DFT results

| Crystal | Symmetry | Case | Functional | Result |
|---|---|---|---|---|
| AgB3O5 | C2 | - | r2SCAN+rVV10 | theoretical least direct gap 2.56 eV |
| NaCo2O3(OH) | P2_1/m | spin-paired calculation | DFT (r2SCAN) | theoretical least direct gap 1.80 eV |
| Ag2BaS2 | I4/mmm | - | hybrid DFT (HSE06) | theoretical least direct gap 2.07 eV |
| Al2(CN2)3 | C2/m | - | hybrid DFT (HSE06) | theoretical least direct gap 4.20 eV |
| Cu6IrO8Cl | Fm-3m | - | DFT (r2SCAN) | theoretical least direct gap 0.45 eV |
| NaNbSe2 | P63/mmc | - | hybrid DFT (HSE06) | theoretical least direct gap 1.53 eV |
| Ca2TeSe | P4/nmm | - | hybrid DFT (HSE06) | theoretical least direct gap 2.41 eV |
| NaSr2ScSe4 | Cmmm | - | hybrid DFT (HSE06) | theoretical least direct gap 2.59 eV |
| TlAsF6 | R-3m | - | DFT (PBE) | theoretical least direct gap 5.00 eV |
| Gd3BO6 | Cmc2_1 | - | DFT (PBE) | theoretical least direct gap 3.07 eV |
| RbAsF6 | R-3 | - | hybrid DFT (HSE06) | theoretical least direct gap 8.35 eV |
| Na2ScAgBi2 | P-4m2 | - | hybrid DFT (HSE06) | theoretical least direct gap 1.24 eV; theoretical band gap with spin-orbit coupling 0.96 eV |
| KAg3Se2 | C2/m | - | hybrid DFT (HSE06) | theoretical least direct gap 0.85 eV |
| ordered Cs0.5Rb0.5Te | P-6m2 | - | hybrid DFT (HSE06) | theoretical least direct gap 1.73 eV |
| Ba4Sb2S9 | I-4 | - | r2SCAN+rVV10 | theoretical least direct gap 2.04 eV |
| elpasolite Cs2NaBiF6 | - | - | HSEsol | theoretical least direct gap 6.59 eV; theoretical band gap with spin-orbit coupling 5.15 eV; density 5.37 g/cm³; energy above competing phases -12 meV/atom |